Calculated properties

cubic AlPtV6 (Pm-3); DFT-HSE06; density of states within about 0.4 eV of the Fermi energy: 0.705 states/eV per atom
delta′-NbN (P63/mmc); OFR2; density of states within about 0.4 eV of the Fermi energy: 0.206 states/eV per atom
tetragonal Mn2CaBaO5 (P4/mmm), Na-for-Ca substitution, 1 in 4; DFT-r2SCAN (remark: not the ground state); density of states within about 0.4 eV of the Fermi energy: 0.165 states/eV per atom; spin polarisation in the vicinity of the Fermi level: 99.61 %; net spin magnetic moment per cell: 31 μB; maximum spin magnetic moment on a single atom: 3.350 μB
orthorhombic Ge5Si4C (Imm2), neutral Si antisite on the Ge site (site 2 of 5), 50-atom cell; HISS (remark: doubtful: the average over energy may be far from the value at the Fermi level itself, and can even change the other way); density of states within about 0.4 eV of the Fermi energy: 0.009 states/eV per atom
Co6AgCu (C2/m); vdW-DF-C09; density of states within about 0.4 eV of the Fermi energy: 1.219 states/eV per atom; spin polarisation in the vicinity of the Fermi level: -71.69 %; maximum spin magnetic moment on a single atom: 1.622 μB
HfTi2C (Cmmm); DFT-r2SCAN; density of states within about 0.4 eV of the Fermi energy: 0.761 states/eV per atom
rhombohedral Rh4SiP (R-3m); BEEF-vdW; density of states within about 0.4 eV of the Fermi energy: 0.577 states/eV per atom
trigonal Pd2LaBaSb2 (P-3m1), Pb-for-Sb substitution, 1 in 8; HSE12s; density of states within about 0.4 eV of the Fermi energy: 0.336 states/eV per atom